With AM05, we obtain for a Mo dopant on a Cd site (Mo<sub>Cd</sub>) in CdSnP<sub>2</sub> chalcopyrite (1 out of 8) a computed HOMO-LUMO gap of 0.021 eV.
With LDA, we obtain for a neutral Cu interstitial in VSn3S6Se2 in Cm (24-atom cell) a computed HOMO-LUMO gap of 0.000 eV.
With HSE06, we obtain for a Ga dopant on a Si site (Ga<sub>Si</sub>) in Hf1 Pt1 Si1 in Pnma (1 out of 8) a computed HOMO-LUMO gap of 0.000 eV.
Calculations on a Sb dopant on a Sn site (Sb<sub>Sn</sub>) (next to 4 S and 2 Se) in S3 Se1 Sn1 Zr1 in C2/m (1 out of 4) with mBEEF yield a computed HOMO-LUMO gap of 0.000 eV.
With PBEsol, we obtain for Ag substituting for Si (site 1 of 2) in 4H-SiC in P63mc (6.25% Ag) a computed HOMO-LUMO gap of 0.000 eV.
With PBEsol, we obtain for a Se dopant on an As site (Se<sub>As</sub>) (site 1 of 2) in ordered CdSnAs<sub>1.5</sub>Sb<sub>0.5</sub> in C2 (1 out of 12) a computed HOMO-LUMO gap of 0.000 eV.
With HSE06, we obtain for As1 Nb2 P2 Ta1 in Imm2 a computed HOMO-LUMO gap of 0.000 eV.
Calculations on a neutral P vacancy (site 3 of 3) in In4P3Sb in R3m (32-atom cell) with HSE06 yield a computed HOMO-LUMO gap of 0.000 eV.
Calculations on stannite Cu<sub>2</sub>ZnGeSe<sub>4</sub> in I-42m with LC-ωPBE yield a computed HOMO-LUMO gap of 5.713 eV.
With revTPSS, we obtain for a Re dopant on a Mo site (Re<sub>Mo</sub>) in beta-MoSi<sub>2</sub> (1 out of 9) a computed HOMO-LUMO gap of 0.000 eV.
Calculations on a S dopant on a Br site (S<sub>Br</sub>) (site 1 of 3) in Br2 I1 Zr1 in Amm2 (1 out of 16) with HSE06+D3(BJ) yield a computed HOMO-LUMO gap of 0.000 eV.
Calculations on a Sb dopant on a Se site (Sb<sub>Se</sub>) (site 4 of 6) in ordered Hf<sub>0.75</sub>Ti<sub>0.25</sub>S<sub>0.5</sub>Se<sub>1.5</sub> in P3m1 (1 out of 18) with rVV10 yield a computed HOMO-LUMO gap of 0.000 eV.
With PBEsol0, we obtain for a Se dopant on a Cl site (Se<sub>Cl</sub>) in Br2 Cl2 Re1 in Immm (1 out of 12) a computed HOMO-LUMO gap of 1.458 eV, a total spin magnetic moment of the cell of 1 μB and a largest on-site spin moment of 1.353 μB.
With HSE06, we obtain for a Ga dopant on a C site (Ga<sub>C</sub>) in C6 K2 N6 Pt1 in P-31m (1 out of 18) a computed HOMO-LUMO gap of 2.598 eV, a total spin magnetic moment of the cell of 1 μB and a largest on-site spin moment of 0.597 μB.
Calculations on the P_{Te} defect in stannite Cu2HgSnTe4 (1 in 16) with r²SCAN yield a computed HOMO-LUMO gap of 0.000 eV.
Calculations on a Sb dopant on a Co site (Sb<sub>Co</sub>) in Co1 Cu1 S4 Sn1 in Imma (1 out of 4) with DD-r2SCANH (remark: doubtful: the moment doesn't fit the electron count, so bands are partly filled on this k-mesh) yield a computed HOMO-LUMO gap of 0.000 eV, a total spin magnetic moment of the cell of 1.5 μB and a largest on-site spin moment of 0.962 μB.
Calculations on a 2D form of ordered Hf<sub>0.5</sub>Ti<sub>0.5</sub>S<sub>0.5</sub>Se<sub>1.5</sub> with optPBE-vdW yield a computed HOMO-LUMO gap of 0.062 eV.
Calculations on the neutral O interstitial (O<sub>i</sub>) in Ru3 Te8 in R-3 (periodic cell with 33 atoms) with vdW-DF2 yield a computed HOMO-LUMO gap of 0.000 eV.
Calculations on a Sb dopant on a Se site (Sb<sub>Se</sub>) in ordered MgSe<sub>0.5</sub>Te<sub>0.5</sub> in P4/mmm (6.25% Sb substitution) with PBEsol+SOC (remark: doubtful: the moment doesn't fit the electron count, so bands are partly filled on this k-mesh) yield a computed HOMO-LUMO gap of 0.000 eV.
With PBEsol, we obtain for neutral antisite Bi on the Cu sublattice (Bi<sub>Cu</sub>) in Bi1 Cu1 Sn1 in F-43m (periodic cell with 24 atoms) a computed HOMO-LUMO gap of 0.000 eV.
With HSE06, we obtain for a Se dopant on a Sb site (Se<sub>Sb</sub>) (site 6 of 7) in Al3 Ga3 In1 Sb7 in R3m (1 out of 28) a computed HOMO-LUMO gap of 0.000 eV.
Calculations on a neutral missing At atom (v<sub>At</sub>) in Ag1 At1 in F-43m (periodic cell with 32 atoms) with rev-vdW-DF2 yield a computed HOMO-LUMO gap of 0.000 eV.
With PBEsol, we obtain for I substituting for S (site 2 of 3) in Pb6S5Se in P-3m1 (1 in 15) a computed HOMO-LUMO gap of 0.000 eV.
With revTPSS, we obtain for a substitutional Be impurity (Be<sub>Si</sub>) (site 2 of 3) in open-framework Si (Si24) in Cmcm (1.67% Be substitution) a computed HOMO-LUMO gap of 0.000 eV.
With HSE06, we obtain for neutral antisite Te on the Ge sublattice (Te<sub>Ge</sub>) (site 1 of 5) in ordered Sn<sub>0.125</sub>Ge<sub>0.875</sub>Te in Pm (periodic cell with 32 atoms) a computed HOMO-LUMO gap of 0.000 eV.
Calculations on a Sc dopant on an Y site (Sc<sub>Y</sub>) in La1 O2 Y1 in R-3m (1 out of 7) with HSE06 yield a computed HOMO-LUMO gap of 0.000 eV.
Calculations on a P dopant on a S site (P<sub>S</sub>) (4-fold site) in a sheet of H1 Rh1 S2 (1 out of 16) with HSE06 yield a computed HOMO-LUMO gap of 0.000 eV.
With PBEsol, we obtain for a neutral missing Te atom (v<sub>Te</sub>) (site 2 of 5) in ordered Cd<sub>0.2</sub>Hg<sub>0.6</sub>Zn<sub>0.2</sub>Te in Cm (periodic cell with 30 atoms) a computed HOMO-LUMO gap of 0.039 eV.
With PBEsol, we obtain for neutral antisite Te on the Cd sublattice (Te<sub>Cd</sub>) (site 5 of 6) in Cd6 Hg1 Te7 in R3m (periodic cell with 42 atoms) a computed HOMO-LUMO gap of 0.115 eV.
Calculations on a Hg dopant on a Ga site (Hg<sub>Ga</sub>) in ordered CuGaSe<sub>1.5</sub>Te<sub>0.5</sub> in C2 (25% Hg substitution) with BLYP yield a computed HOMO-LUMO gap of 0.000 eV.
Calculations on a Sb dopant on a Sn site (Sb<sub>Sn</sub>) in C1 Sn2 Y4 in I4/mmm (1 out of 10) with LDA yield a computed HOMO-LUMO gap of 0.000 eV.
Calculations on Cu1 F6 Ge1 in P-1 with HISS yield a computed HOMO-LUMO gap of 6.037 eV and a largest on-site spin moment of 0.883 μB.